DFT results

1. trigonal BaPtTeS₆ [P3̄1c, no. 163]: DFT-PBEsol ΔEf -0.47 eV/atom
2. N2O [Pnma], at 4 GPa: rev-vdW-DF2 (remark: doubtful) hole conductivity effective mass (directional harmonic mean) 2.967 mₑ